DFT results

Crystal; Symmetry; Method; Result
Rb3NpF7; Cm, monoclinic; r2SCAN shifted to the HSE06 gap; "refractive index at long wavelengths 1.43; electronic permittivity 2.04; refractive index at 589 nm 1.44; birefringence at long wavelengths 0.006; birefringence at 589 nm 0.006; Abbe number 84"
Ti3CuAl3Ge2; P-62m; r2SCAN; "electrons per atom (filled shells, Ti 3d) 3.0; band centre from the Fermi level (filled shells, Ti 3d) -1.89 eV; electrons per atom (filled shells, Cu 3d) 9.7; band centre from the Fermi level (filled shells, Cu 3d) -4.62 eV; electrons per atom (filled shells, Al 3p) 2.4; band centre from the Fermi level (filled shells, Al 3p) -4.31 eV"